Q: What does r²SCAN give for Sc7N [P63/mmc]?
A: The average volume per atom is 21.5 A^3/atom.

Task: estimate the r²SCAN+rVV10 result for Cu2TiS3 [Pmmn] (no spin).
Answer: formation energy from the elements -0.87 eV atom⁻¹

Q: What does r²SCAN+rVV10 give for GeSbSe4 [Pm]?
A: The average volume per atom is 27.6 A^3/atom.

Q: What does r²SCAN+U give for Cu2FeAlO5 [P-1]?
A: The average volume per atom is 10.2 A^3/atom.